Calculated properties

formula  system  theory  remark  ΔE‡ relative to the adsorbed reactants [eV]  transition state energy ETS referenced to the non-interacting reactants [eV]  ΔE‡_rev (adsorbed products → TS) [eV]  effective activation barrier E_eff (maximum height of any state above any preceding state, desorption included) [eV]
(101)-oriented alpha-cristobalite SiO2 with a silanol number of 4.9 OH/nm2 (all single silanols)  reaction O-Sn(iPr)(NMe2)2* + NH3 → O-Sn(iPr)(NH2)(NMe2)* + HNMe2 (co-reactant's ligand exchange; following O-H* + Sn(iPr)(NMe2)3 → O-Sn(iPr)(NMe2)2* + HNMe2; the grafted Sn is bonded to one O of the surface), in-plane supercell area of 1.63 nm²  HSE06-D3(BJ)//r²SCAN+rVV10 with a CCSD(T) cluster correction  r2SCAN+rVV10 missed its lab check on barriers; a higher saddle may lie on the way; a lower path may exist; the saddle covers only part of the step  0.71  0.04  0.33  0.88